Computed values

## Mg3Hf2ZrPd6 (Immm)
r2SCAN+SOC results
remark: doubtful: it includes the strain energy of another functional's geometry
formation energy: -0.7 eV per atom

## Au6TeO6 (R-3)
r²SCAN results
remark: doubtful
formation energy: -0.2 eV per atom

## Ba3SiSe5 (I4/mcm)
LDA results
remark: doubtful: it includes the strain energy of another functional's geometry
formation energy: -1.6 eV per atom

## KNa2As (R3m)
SCAN results
remark: doubtful: it includes the strain energy of another functional's geometry
formation energy: -0.5 eV per atom

## K4NaAg3O4 (I-42m)
MACE-MPA-0 (machine-learned potential) results
formation energy: -0.8 eV per atom

## Rb5NaSOTe (P4mm)
TM results
formation energy: -1.0 eV per atom

## InGaAlP3 (P3m1)
PBEsol results
formation energy: -0.4 eV per atom

## PbGeSTe (Cm)
BLYP results
remark: doubtful: it includes the strain energy of another functional's geometry
formation energy: -0.2 eV per atom

## YRhPdZn (F-43m)
r2SCAN+D3(BJ) results
formation energy: -0.7 eV per atom

## BeCd2ZnTe4 (R3m)
LDA results
remark: doubtful: it includes the strain energy of another functional's geometry
formation energy: -0.3 eV per atom

## ThCr2Si2-type SrCo2Si2
PET-OMat-S (machine-learned potential) results
formation energy: -0.5 eV per atom

## Ag2Bi2SeSF4 (Amm2)
PET-MAD-S 1.6 (machine-learned potential) results
formation energy: -1.4 eV per atom

## Cs2Na2TiTe4 (C222)
LDA results
remark: doubtful: it includes the strain energy of another functional's geometry
formation energy: -0.9 eV per atom

## Mo4Cu (I4/m)
rev-vdW-DF2 results
remark: doubtful: it includes the strain energy of another functional's geometry
formation energy: 0.2 eV per atom

## BaRhInSn (R3m)
AM05 results
formation energy: -0.5 eV per atom

## MoAuSe4 (P2/m)
SevenNet-0 (machine-learned potential) results
formation energy: -0.3 eV per atom